| formula | space group | functional | remark | energy of mixing from PbO and SrO in the Pbcm structure [meV/atom] |
|---|---|---|---|---|
| SrPbO2 | Pmc21 | SCAN+rVV10 | doubtful: the cell and its end members may not have kept one structure | 8.717 |